Within r2SCAN, CaV2Ga4 in I4/mmm is found to have a resistivity ρ at 300 K of 34 μΩ·cm.
Within SCAN, Mn3Al2Sn in P-3m1 is found to have a total magnetic moment per atom of 1.6 Bohr magnetons per atom.